crystal & symmetry & case & theory & remark & result \\
\hline
hexagonal Al3Ir & P6_3/mmc & unsupported 0.64-nm-thick nanosheet with (11-20) faces, made, 3-layer slab & RPBE on rescaled r2SCAN geometries & - & density of states at the Fermi level 0.385 states/(eV atom) \\
α-cristobalite SiO2(101) at a hydroxyl coverage of 4.9 nm⁻² (one OH per silanol Si) & - & reaction O-ZnCl* + H2O → O-Zn(OH)* + HCl (co-reactant's ligand exchange; following O-H* + ZnCl2 → O-ZnCl* + HCl; the grafted Zn is bonded to one O and one OH of the surface), 1.63 nm² supercell & r2SCAN+rVV10 & - & final length of the Zn-O bond formed in the reaction 1.81 angstrom; final length of the H-O bond formed in the reaction 1.00 angstrom \\
attack by the O atom of aqueous NH2OH on HfO2 (modeled by the Hf(OH)3-OHf(OH)3 cluster) with rupture of the Hf–O bond & - & 1 M etchant, 3 more waters treated explicitly, bond from the metal to the incoming group forms first & ωB97M-V/SMD//B3LYP-D4 & this method missed its lab check; the metal has fewer neighbors than in many solids, so may react far more easily than its film; the metal may hold too few waters; ωB97M-V's barriers on metals are below measured ones; forms with a further bridge, which can be much lower, were left out & gas-phase electronic energy component of the Gibbs free energy of activation at 25 °C 95.6 kJ/mol; continuum solvation contribution to ΔG‡ at 25 °C -34.3 kJ/mol; vibrational zero-point term in the activation Gibbs energy at T = 25 °C -3.3 kJ/mol; thermal enthalpy term ΔH‡_therm of the Gibbs energy of activation at 25 °C -0.5 kJ/mol; entropic barrier −TΔS‡ at 25 °C -1.0 kJ/mol \\
transition state of the gas-phase oxidative addition Rh(acac) + HF → RhH(acac)F & - & triplet path; acac: acetylacetonate & ωB97X-D3(BJ) & - & imag. freq. (abs. value) 1055 1/cm; net Hirshfeld charge on the first reactant moiety 0.21 e; net spin population (α − β) on the first reactant moiety 1.97 \\
MgAl2O4 glass & - & reaction Mg-O + HF → Mg-F + H-O of one molecule with one Mg-O bond, representative site with a 2.2 Å Mg–O bond, target Mg bound to 5 O, leaving O bound to 2 Al and 2 Mg inclined at 90°, 95° and 106° to the bond, pristine site without the molecule & r2SCAN+rVV10 & a learned potential made the glass & net Bader charge of the magnesium atom under attack 1.68 e; Bader charge on the leaving O atom -1.67 e \\
surface reaction CHCCHCHO_ads → CCHCHO_ads + CH_ads over Pt(111) & - & - & rev-vdW-DF2 & this method missed its lab check; the saddle has no imaginary mode on a rigid slab & activation barrier relative to the adsorbed reactant 1.07 eV \\
a single V adatom on Cu(111) & - & - & RPBE & the same calculation in r2SCAN+rVV10 missed its lab check on barriers & lowest-barrier direction's hop activation energy 0.026 eV \\
non-crystalline In–Ga–Zn oxide with [In]:[Ga]:[Zn] = 1:4:1 & - & In atom (bonded to 5 O; to 6 O without the defect; 2.72 Å from the defect) at an O vacancy holding one H (charge +1; as H on metal; the missing O was bonded to 1 In, 1 Ga and 1 Zn; nearest metals Ga at 2.1 Å, Zn at 2.1 Å, In at 2.7 Å, Ga at 2.7 Å and Zn at 3.1 Å) & LAK on r2SCAN geometries & such values missed their lab check, which had only other elements; a learned potential made the glass & ¹¹⁵In quadrupolar coupling constant C_Q 205 MHz \\
aqueous-phase reaction Si(CH2OH)(OH)2-OSiH3 + HF breaking the Si-O bond (cluster model of a low-k film or silane monolayer) & - & extra explicit waters: 3, etchant: 1 M, mechanism: associative & ωB97M-V/C-PCM//B3LYP-D4 & this method missed its lab check & complexation free energy at 25 °C (reactant complex minus separated reactants) 17.6 kJ/mol; Gibbs free energy of the first transition state (Si-F bond formation) relative to the separated reactants at 25 °C 63.5 kJ/mol; Gibbs free energy at 25 °C of adduct intermediate Int1 referenced to the infinitely separated reactants 46.3 kJ/mol; TS2 free energy vs. free reactants (2 H transfers, 25 °C) 43.6 kJ/mol; free energy of intermediate 2 (an adduct) with respect to the isolated reactants at 25 °C 35.3 kJ/mol; G(TS3, Si-O breaking) − ΣG(isolated reactants) at 25 °C 41.8 kJ/mol \\
Si–Ge bond scission in aqueous Si(GeH3)3-GeH3, a molecular model of SiGe, by H2O with the aid of NH3 & - & extra explicit waters: 3, etchant: 1 M, mechanism: associative & ωB97M-V/SMD//B3LYP-D4 & this method missed its lab check & electronic energy ΔE of the product complex referenced to the free reactants -61.7 kJ/mol \\
tetragonal InAlP2 & P-4m2 & Fe replacing Al (Fe_{Al}) & r2SCAN with HSE06 band edges & less sure for a partly filled d or f shell; a charge may not be stable; this method missed its lab check & (−/2−) charge transition level above the VBM 2.17 eV; (−/2−) charge transition level below the CBM 0.10 eV \\
HfZrO4 & P-1 & Ce on Hf's site, an ordered alloy & DFT-r2SCAN & - & number of unpaired electrons per defect of charge 0 0.0; number of unpaired electrons per defect of charge -1 1; Ce site-projected magnetic moment inside the PAW augmentation sphere, defect charge -1 0.91 μB \\
corundum (Al2O3) & - & Y replacing Al next to an O vacancy (Y_{Al}–V_{O}), charge -1, spin 1/2, about C1 symmetry, nucleus: O with 4 Al at 1.84 to 2.07 Å, 3.19 Å from the atom with the most spin & DFT-HSE06 & - & a_iso(¹⁷O) -51.4 MHz; axial component of the ¹⁷O hyperfine tensor, (A∥ − A_iso)/2 -6.03 MHz; quadrupolar coupling constant χ of oxygen-17 2.48 MHz; nuclear quadrupole coupling asymmetry η 0.51; net spin within the atom's Voronoi cell 0.053 electrons; s contribution to the site's PAW-sphere spin magnetisation 0.006 electrons \\
gaseous ZrPh(OMe)3 & - & name: trimethoxo(phenyl)zirconium & ωB97M-V without VV10//ωB97X-D3(BJ) & - & net dipole moment 2.25 D \\
non-crystalline In–Ga–Zn oxide with [In]:[Ga]:[Zn] = 3:1:1 & - & O atom (bonded to 3 In and 1 Zn; 2.63 Å from the defect) at an O vacancy holding two H (charge +2; as one H on metal and a hydroxyl; the missing O was bonded to 4 In; nearest metals In at 2.1 Å, In at 2.5 Å, In at 2.6 Å, In at 3.1 Å and In at 3.7 Å) & DFT-r2SCAN & not checked against measurements; a learned potential made the glass; without the cell's charged background, about 0.2 eV higher per unit of positive charge; with the core hole its sign may differ & initial-state chemical shift of the O 1s binding energy from its mean in the defect-free film 0.01 eV; defect-induced initial-state shift in the O 1s binding energy of the same atom 0.09 eV \\
reduced-density amorphous InGaZnO4 (ρ = 4.75 g cm⁻³) & - & O atom (bonded to 1 In, 1 Ga and 1 Zn; to 2 In, 1 Ga and 1 Zn without the defect; 2.24 Å from the defect) at an O vacancy (charge +2; the missing O was bonded to 1 In, 1 Ga and 2 Zn; nearest metals Zn at 1.9 Å, Ga at 2.2 Å, In at 2.6 Å, Zn at 2.7 Å and Zn at 3.0 Å) & DFT-r2SCAN & such values missed their lab check; a learned potential made the glass; includes a lasting rearrangement of the glass & C_Q(¹⁷O) 5.18 MHz; asymmetry parameter of the nuclear quadrupole interaction 0.26 \\